Calculated properties

At the LAK on r2SCAN geometries level, a Zn atom (bonded to 4 O; 3.91 Å from the defect) at an O vacancy (charge +2; the missing O was bonded to 2 Ga and 1 Zn; nearest metals Zn at 1.8 Å, Ga at 2.2 Å, Ga at 2.3 Å, Zn at 2.9 Å and Zn at 3.4 Å) in a-InGaZnO4 (remark: such values missed their lab check; a learned potential made the glass) shows a ⁶⁷Zn NMR quadrupolar coupling parameter C_Q of 21.4 MHz.